Simulation summary

We ran r²SCAN with HSE06 band edges on chlorine replacing sulfur in monoclinic CuPt2S4 [P2/m, #10] (on the 2m position with fractional coordinates 0.25, 0, 0.76) and found that its no. of unpaired electrons for defect charge +1 is 0.00 and its no. of unpaired electrons for defect charge 0 is 1.
We ran r²SCAN with HSE06 band edges on a silver monovacancy in triclinic Ag2CuAsO4 [P1, #1] (position 1a, x/a = 0.17, y/b = 0.75, z/c = 0.53) (remark: further charges may be stable) and found that its no. of unpaired electrons for defect charge 0 is 1 and its no. of unpaired electrons for defect charge -1 is 0.00.
We ran r²SCAN with HSE06 band edges on chromium replacing gallium in monoclinic calcium gallate (4e site (0.24, 0.06, 0.37)) and found that its no. of unpaired electrons for defect charge +3 is 0.00, its no. of unpaired electrons for defect charge +2 is 1, its no. of unpaired electrons for defect charge +1 is 2, its no. of unpaired electrons for defect charge 0 is 3 and its no. of unpaired electrons for defect charge -1 is 4.
We ran r²SCAN with HSE06 band edges on Mg on Y's site in fergusonite YNbO4 [C2/c] and found that its no. of unpaired electrons for defect charge +3 is 0.00, its no. of unpaired electrons for defect charge +2 is 1, its no. of unpaired electrons for defect charge +1 is 0.00 and its no. of unpaired electrons for defect charge -1 is 0.00.
When a native tellurium interstitial in defect chalcopyrite zinc aluminum telluride is calculated with r²SCAN+rVV10 with HSE06 band edges, the no. of unpaired electrons for defect charge +2 is 0.00, the no. of unpaired electrons for defect charge +1 is 1, the no. of unpaired electrons for defect charge 0 is 0.00, the no. of unpaired electrons for defect charge -1 is 1 and the no. of unpaired electrons for defect charge -2 is 0.00.
When N on Se's site in Al2TeSe2 [I41md] is calculated with r²SCAN+rVV10 with HSE06 band edges (remark: further charges may be stable), the no. of unpaired electrons for defect charge 0 is 1 and the no. of unpaired electrons for defect charge -1 is 0.00.
We ran r²SCAN with HSE06 band edges on cobalt replacing uranium in tetragonal Li4UO5 [I4/m, #87] (remark: further charges may be stable) and found that its no. of unpaired electrons for defect charge +1 is 4, its no. of unpaired electrons for defect charge -1 is 4, its no. of unpaired electrons for defect charge -2 is 3 and its no. of unpaired electrons for defect charge -3 is 2.
We ran r²SCAN with HSE06 band edges on iron replacing zirconium in orthorhombic zirconia [Pca21, #29] and found that its no. of unpaired electrons for defect charge +1 is 3, its no. of unpaired electrons for defect charge 0 is 4, its no. of unpaired electrons for defect charge -1 is 5, its no. of unpaired electrons for defect charge -2 is 4, its no. of unpaired electrons for defect charge -3 is 3 and its no. of unpaired electrons for defect charge -4 is 2.
We ran r²SCAN with HSE06 band edges on nitrogen replacing sulfur in monoclinic RhSnS [P21/c, #14] and found that its no. of unpaired electrons for defect charge +1 is 0.00, its no. of unpaired electrons for defect charge 0 is 1 and its no. of unpaired electrons for defect charge -1 is 0.00.
When an aluminum monovacancy in trigonal Mg2Al2S5 [P-3m1, #164] is calculated with r²SCAN+rVV10 with HSE06 band edges (remark: further charges may be stable), the no. of unpaired electrons for defect charge +1 is 0.00, the no. of unpaired electrons for defect charge 0 is 1, the no. of unpaired electrons for defect charge -1 is 0.00 and the no. of unpaired electrons for defect charge -3 is 0.00.
We ran r²SCAN with HSE06 band edges on Al on Hf's site in HfTiO4 [P-1] and found that its no. of unpaired electrons for defect charge +3 is 0.00, its no. of unpaired electrons for defect charge +2 is 1, its no. of unpaired electrons for defect charge +1 is 0.00 and its no. of unpaired electrons for defect charge -1 is 0.00.
When a native tungsten interstitial in orthorhombic scandium tungstate [Pbcn, #60] is calculated with r²SCAN with HSE06 band edges (remark: further charges may be stable), the no. of unpaired electrons for defect charge -1 is 1.
When nitrogen replacing oxygen in monoclinic aluminum niobate [C2/m, #12] (4i position, fractional coordinates 0.36, 0, 0.3) is calculated with r²SCAN with HSE06 band edges, the no. of unpaired electrons for defect charge +1 is 2, the no. of unpaired electrons for defect charge 0 is 1 and the no. of unpaired electrons for defect charge -1 is 0.00.
When a magnesium monovacancy in orthorhombic MgBeO2 [Pna21, #33] is calculated with r²SCAN with HSE06 band edges, the no. of unpaired electrons for defect charge -1 is 1 and the no. of unpaired electrons for defect charge -2 is 0.00.
We ran r²SCAN with HSE06 band edges on fluorine replacing oxygen in mullite-type Bi2Al4O9 (on the 4g position, fractional coordinates 0.14, 0.07, 0) (remark: further charges may be stable) and found that its no. of unpaired electrons for defect charge +1 is 0.00 and its no. of unpaired electrons for defect charge 0 is 1.
We ran r²SCAN with HSE06 band edges on nitrogen replacing oxygen in α-aluminum phosphate (Wyck. 6c, x/a = 0.16, y/b = 0.74, z/c = 0.78) and found that its no. of unpaired electrons for defect charge +1 is 2, its no. of unpaired electrons for defect charge 0 is 1 and its no. of unpaired electrons for defect charge -1 is 0.00.
When a fluorine monovacancy in triclinic C32H22F10N2O6 [P-1, #2] (2i position, fractional coordinates 0.4, 0.01, 0.69) is calculated with r²SCAN+rVV10 with HSE06 band edges, the no. of unpaired electrons for defect charge +1 is 0.00, the no. of unpaired electrons for defect charge 0 is 1 and the no. of unpaired electrons for defect charge -1 is 0.00.
We ran r²SCAN with HSE06 band edges on an arsenic monovacancy in tetragonal ordered AlAs0.5P0.5 [P-4m2, #115] (remark: further charges may be stable) and found that its no. of unpaired electrons for defect charge +3 is 0.00, its no. of unpaired electrons for defect charge +1 is 0.00, its no. of unpaired electrons for defect charge 0 is 1 and its no. of unpaired electrons for defect charge -1 is 0.00.
When Ba on Rb's site in Rb2AgNbS4 [Fddd] is calculated with r²SCAN+rVV10 with HSE06 band edges (remark: further charges may be stable), the no. of unpaired electrons for defect charge +1 is 0.00 and the no. of unpaired electrons for defect charge 0 is 1.
We ran r²SCAN with HSE06 band edges on lanthanum replacing mercury in orthorhombic HgBeSe2 [Pna21, #33] and found that its no. of unpaired electrons for defect charge +1 is 0.00, its no. of unpaired electrons for defect charge 0 is 1 and its no. of unpaired electrons for defect charge -1 is 0.00.
When a hydrogen monovacancy in rock-salt potassium hydride is calculated with r²SCAN with HSE06 band edges, the no. of unpaired electrons for defect charge +1 is 0.00, the no. of unpaired electrons for defect charge 0 is 1 and the no. of unpaired electrons for defect charge -1 is 0.00.
We ran r²SCAN with HSE06 band edges on a zinc antisite on the tungsten site in monoclinic zinc tungstate and found that its no. of unpaired electrons for defect charge -3 is 1 and its no. of unpaired electrons for defect charge -4 is 0.00.
We ran r²SCAN+rVV10 with HSE06 band edges on indium replacing tin in α-tin selenide and found that its no. of unpaired electrons for defect charge +1 is 0.00, its no. of unpaired electrons for defect charge 0 is 1 and its no. of unpaired electrons for defect charge -1 is 0.00.
When Ge vacancy in Sn7GeO16 [Immm] is calculated with r²SCAN with HSE06 band edges, the no. of unpaired electrons for defect charge +4 is 0.00, the no. of unpaired electrons for defect charge +3 is 1, the no. of unpaired electrons for defect charge +2 is 0.00, the no. of unpaired electrons for defect charge +1 is 1, the no. of unpaired electrons for defect charge 0 is 0.00 and the no. of unpaired electrons for defect charge -3 is 1.
When N on S's site in CsTmS2 [R-3m] is calculated with r²SCAN+rVV10 with HSE06 band edges, the no. of unpaired electrons for defect charge +2 is 1, the no. of unpaired electrons for defect charge +1 is 0.00, the no. of unpaired electrons for defect charge 0 is 1 and the no. of unpaired electrons for defect charge -1 is 0.00.
When interstitial hydrogen in monoclinic Bi3InMo2O12 [C2/c, #15] is calculated with r²SCAN with HSE06 band edges, the no. of unpaired electrons for defect charge +1 is 0.00, the no. of unpaired electrons for defect charge 0 is 1 and the no. of unpaired electrons for defect charge -1 is 0.00.
We ran r²SCAN with HSE06 band edges on a silicon monovacancy in wurtzite-kesterite Ag2ZnSiS4 (remark: further charges may be stable) and found that its no. of unpaired electrons for defect charge +2 is 0.00, its no. of unpaired electrons for defect charge +1 is 1, its no. of unpaired electrons for defect charge 0 is 0.00, its no. of unpaired electrons for defect charge -1 is 1, its no. of unpaired electrons for defect charge -2 is 0.00 and its no. of unpaired electrons for defect charge -4 is 0.00.
We ran r²SCAN with HSE06 band edges on a ruthenium monovacancy in orthorhombic ruthenium ditelluride (remark: further charges may be stable) and found that its no. of unpaired electrons for defect charge 0 is 0.00, its no. of unpaired electrons for defect charge -1 is 1 and its no. of unpaired electrons for defect charge -2 is 0.00.
We ran r²SCAN+rVV10 with HSE06 band edges on Si on B's site in BiSnBS4 [P21] and found that its no. of unpaired electrons for defect charge +1 is 0.00, its no. of unpaired electrons for defect charge 0 is 1 and its no. of unpaired electrons for defect charge -1 is 0.00.
When N on O's site in Ruddlesden-Popper Ba2SnO4 [I4/mmm] (site 4c at 0 0.5 0) is calculated with r²SCAN with HSE06 band edges, the no. of unpaired electrons for defect charge +1 is 2, the no. of unpaired electrons for defect charge 0 is 1 and the no. of unpaired electrons for defect charge -1 is 0.00.
When nickel replacing gallium in tetragonal Ga2SiSe [I-42d, #122] is calculated with r²SCAN with HSE06 band edges (remark: further charges may be stable), the no. of unpaired electrons for defect charge 0 is 1 and the no. of unpaired electrons for defect charge -2 is 1.
We ran r²SCAN with HSE06 band edges on nitrogen replacing selenium in tetragonal AgCuHgSiSe4 [I-4, #82] and found that its no. of unpaired electrons for defect charge 0 is 1 and its no. of unpaired electrons for defect charge -1 is 0.00.